Calculated properties

According to DFT (PBEsol), K4AgAuSbAs (Cm) (+1.5% biaxial strain in the (001) plane) has an electron effective mass of 0.32 electron masses.

At the PBE+U level, rhombohedral Bi2FeO6Sc (R3) (+2% biaxial strain in (0001), no Poisson relaxation) (remark: doubtful) shows an electron effective mass of 4.00 electron masses.

According to rSCAN, Bi2FeAlO6 (R3) has an electron effective mass of 3.50 electron masses.

According to DFT (PBE), monoclinic CuGaO4Si (Cc) (+1.5% equibiaxial strain in (001)) has an electron effective mass of 1.44 electron masses.

At the DFT (PBE) level, monoclinic O2Zr (-2% equibiaxial strain in (001)) shows an electron effective mass of 1.47 electron masses.

At the DFT (PBE) level, trigonal MgO2Zn (P3m1) (+2% equibiaxial strain in (10-10)) shows an electron effective mass of 0.24 electron masses.

According to r2SCAN meta-GGA, trigonal CdHgS4Zn2 (P3m1) (-2% equibiaxial strain in (0001)) has an electron effective mass of 0.13 electron masses.

According to DFT-LDA, orthorhombic AsNa (P2_12_12_1) (3 GPa) has an electron effective mass of 0.25 electron masses.

According to r2SCAN meta-GGA, tetragonal O6Pb2TiZr (P4mm) (+2.4% equibiaxial strain in (110)) (remark: doubtful) has an electron effective mass of 0.81 electron masses.

At the DFT (PBEsol) level, Cd3ZnSe4 (Cm) (+1% biaxial strain in the (010) plane) shows an electron effective mass of 0.06 electron masses.

According to PBE+D3(BJ), Ga8Se7S (P3m1) (-3.6% biaxial strain in the (0001) plane) has an electron effective mass of 0.53 electron masses.

According to PBE+D3(BJ), monoclinic IInMgSe2 (P2/m) has an electron effective mass of 0.14 electron masses.

At the SCAN level, Ba2ScTaO6 (Pmm2) shows an electron effective mass of 0.51 electron masses.

At the DFT (PBE) level, orthorhombic HfMoO5 (Pmn2_1) shows an electron effective mass of 1.09 electron masses.

According to DFT (PBE), rhombohedral AlIn3O6 (R3) (-2% equibiaxial strain in (10-10)) has an electron effective mass of 0.20 electron masses.

At the DFT (PBEsol) level, berlinite (AlPO4) (P3121) shows an electron effective mass of 0.51 electron masses.

At the GFN1-xTB (tight binding) level, monoclinic BrCu3I2 (Cm) (ordered Cm structure) shows an electron effective mass of 0.21 electron masses.

According to DFT (PBEsol), cubic F3KSn (Pm-3m) (remark: doubtful) has an electron effective mass of 0.39 electron masses.

According to DFT-LDA, TiO2-II (Pbcn) (+1% uniaxial strain along [001]) (remark: doubtful) has an electron effective mass of 1.84 electron masses. Experiment gives unstrained TiO2 (anatase, I41/amd) an electron mass of 1 m_e (single crystal).

At the r2SCAN meta-GGA level, cubic BaCl2 (Fm-3m) (+1.5% uniaxial strain along [001], other dimensions held) shows an electron effective mass of 0.41 electron masses.

At the DFT (PBE) level, Sn3Ge3N8 (C2) shows an electron effective mass of 0.11 electron masses.

According to DFT (PBEsol), cubic O2Si (P2_13) has an electron effective mass of 0.55 electron masses. In experiments on O2Si (amorphous), the electron mass is 0.5 m_e (film, tunnelling effective mass, thermally grown thin oxide, Fowler-Nordheim tunnelling).

According to r2SCAN+rVV10, AlSb (F-43m) (-4.5% biaxial strain in the (001) plane) has an electron effective mass of 0.30 electron masses. As measured, unstrained AlSb (F-43m) has an electron mass of 0.39 m_e (300 K).

At the DFT (PBEsol) level, monoclinic AgNaO6Rb2Ti2 (C2) (+6.75% shear deformation between [001] and [010]) shows an electron effective mass of 0.90 electron masses.

According to GLLB-SC, Pb3Se2Te (Immm) (remark: doubtful) has an electron effective mass of 0.17 electron masses.

At the DFT (PBEsol) level, LaScTa2O8 (P2) (on the lattice of YScTa2O8) shows an electron effective mass of 2.83 electron masses.

According to DFT (PBE), triclinic BrMoTe4 (P-1) (4 GPa) has an electron effective mass of 0.34 electron masses.

At the DFT (PBEsol) level, GaAlN2 (P3m1) shows an electron effective mass of 0.23 electron masses.

According to rev-vdW-DF2, monoclinic Mo3O12W (Pm) (-1% equibiaxial strain in (001)) has an electron effective mass of 0.77 electron masses.

According to DFT (PBE), tetragonal BrClF2Pb2 (P4mm) (uniaxially strained by +3% along [100], zero transverse strain) has an electron effective mass of 0.47 electron masses.

According to DFT (PBEsol), orthorhombic CCsNS (Pnma) (+1% equibiaxial strain in (001)) has an electron effective mass of 0.88 electron masses.

At the r2SCAN meta-GGA level, KGeI3 (Pm-3m) shows an electron effective mass of 0.09 electron masses.